Simulation summary

[r²SCAN+rVV10] monoclinic PtTe₄ (space group P2/m, No. 10): calculated bandgap energy = 0.00 eV
[DFT (PBEsol)] Ti3P-type Ta₃Si, isolated Cr impurity: Cr solution enthalpy = 0.89 eV, ΔH_sol(Cr) at saturation = 1.11 eV, change in crystal volume on incorporating a single chromium impurity = -5.6 Å3, binding energy E_b of the Cr–vacancy pair = 0.36 eV
[r²SCAN+U+rVV10] Cu2O (space group Cmme), (061) surface: surface formation energy = 0.95 J m-2
[DFT (PBEsol)] rhombohedral Ca₂NiRu₂ (space group R3̄m, No. 166): bulk elastic modulus = 48 GPa
[r²SCAN+U] triclinic Ba₃ZnV₄(PO₄)₈ (space group P1, No. 1): largest local moment = 0.81 μB, magnetization = 0.00 T, energy by which FM order is favored over the best competing order = -1 meV per magnetic atom
[r²SCAN+rVV10] cubic Zn₃Al₂Sn₃As₈ (space group I4̄3m, No. 217): formation enthalpy = -0.30 eV per atom
[r²SCAN+rVV10] tetragonal Zn₅S₃F₄ (space group P4̄m2, No. 115): atomic volume = 16.2 Å3/atom
[r²SCAN+rVV10] monoclinic AgMgBeAlTe₄ (space group Pc, No. 7): atomic volume = 28.8 Å3/atom